Computed values

Formula; System; Theory; Remark; Arrhenius activation energy referenced to the adsorbed state at 400 °C [eV]; log k (base 10, k in s⁻¹) for the surface reaction from the adsorbed state at 400 °C; log10 of the site-normalised forward rate (s⁻¹) at 400 °C, reverse step neglected
amorphous HfO2 with 6.7 OH per nm²; "reaction MoCl5 → MoCl4* + Cl* at a full inhibitor layer of acetylacetone (enol) (bound by Hacac + OH* → C5H7O2* + H2O; 3.3 per nm²), less one molecule per cell,, 1.19 nm² cell, gas at 10 Pa"; transition-state theory on rev-vdW-DF2//r2SCAN+rVV10; "not checked against measurements; from a constrained structure, not a true saddle; one patch of a glass that a learned potential made; the inhibitors move aside, over an unknown barrier; the top may be a constrained point on the way into the layer; with estimated vibrations"; 0.40; 9.0; 0.8